Computed values

We ran GGA-PBEsol on ordered MgS0.5Te0.5 in No. 156 (+2% biaxial (0001) strain at constant perpendicular cell length) (remark: without LO-TO splitting) and found that its maximum zone-center phonon frequency (no LO-TO splitting) is 348 cm-1.
When O5 Ta2 in No. 59 is calculated with r²SCAN, the calculated electronic band gap is 2.74 eV. Experiment gives O5 Ta2 (phase not stated) a band gap of 4.0 eV (approximate).
When Ge2 Pb1 Si1 in No. 156 is calculated with MACE-MPA-0 (machine-learned potential), the bulk modulus K is 53 GPa.
When WMo in R-3m is calculated with SCAN, the V/N is 16.0 Å^3/atom.
We ran GGA-PBEsol on B4 P5 Sc1 in No. 160 and found that its enthalpy of formation is -0.35 eV atom⁻¹.
When LaZr3Si4 in Pm (-0.75% biaxial strain in the (001) plane) is calculated with PET-MAD-S 1.6 (machine-learned potential), the V/N is 19.3 Å^3/atom.
We ran GGA-PBE on LaAlTa2S8 in Cm (-2% biaxial strain in the (001) plane) and found that its longest La bond length in the first coordination shell is 3.075 Å and its strain perpendicular to the (001) plane is 1.909 %.
We ran MACE-MPA-0 (machine-learned potential) on ordered Sn0.0625Si0.4375Ge0.5 in No. 8 ((100) plane strained biaxially by +1.2%) and found that its V/N is 22.9 Å^3/atom.
When zinc-blende CuCl in No. 216 (under uniaxial strain of -2% in the [001] direction) is calculated with PBE+D4, the lowest zone-center optical phonon frequency (negative if imaginary) is 134.1 cm-1.
We ran MS2 on a free-standing 2D crystal of Ge1 S4 Sb2 and found that its calculated direct gap Eg,dir is 0.460 eV.
We ran r²SCAN on CaWO3 in Pm-3m (at 2 GPa) and found that its cell length a is 3.938 Å, its crystal density is 7.395 g/cm³, its mean nearest-neighbour distance is 2.132 Å, its smallest first-neighbour distance of oxygen is 1.969 Å, its longest O bond length in the first coordination shell is 1.969 Å and its ΔV/V is -0.906 %.
When Ca1 O6 Sr1 Zr2 in No. 25 is calculated with GGA-PBE, the crystal density is 4.619 g/cm³, the mean nearest-neighbour distance is 2.140 Å, the cell length a is 4.126 Å, the lattice parameter b is 8.255 Å, the unit-cell parameter c is 4.286 Å and the avg. NN distance at the Ca site (4 neighbors) is 2.405 Å.